DFT results

formula, space group, functional, result
monoclinic C11H15AgCl2N2O6S, "P21, monoclinic", r2SCAN+rVV10, N 2p orbital occupancy per atom 3.8; mean energy of the filled nitrogen 2p states measured from the valence band edge -5.52 eV; H 1s orbital occupancy per atom 0.5; mean energy of the filled hydrogen 1s states measured from the valence band edge -7.13 eV; S 3p orbital occupancy per atom 1.3; mean energy of the filled sulfur 3p states measured from the valence band edge -7.39 eV
C12H9Cl2NO4, P-1, r2SCAN+rVV10, N 2p orbital occupancy per atom 3.2; mean energy of the filled nitrogen 2p states measured from the valence band edge -6.95 eV; Cl 3p orbital occupancy per atom 5.1; mean energy of the filled chlorine 3p states measured from the valence band edge -3.61 eV
rhombohedral Mg3Rh3Ge, "R-3m, rhombohedral", r²SCAN, Rh 4d orbital occupancy per atom 8.8; normalized first moment of the occupied Rh 4d projected density of states about E_F -2.44 eV; Ge 4s orbital occupancy per atom 1.5; normalized first moment of the occupied Ge 4s projected density of states about E_F -9.33 eV; Ge 4p orbital occupancy per atom 3.1; normalized first moment of the occupied Ge 4p projected density of states about E_F -3.77 eV
cubic Ba2InRhO6, "Fm-3m, cubic", r²SCAN, Rh 4d orbital occupancy per atom 6.7; normalized first moment of the occupied Rh 4d projected density of states about E_F -4.34 eV; O 2p orbital occupancy per atom 5.1; normalized first moment of the occupied O 2p projected density of states about E_F -2.80 eV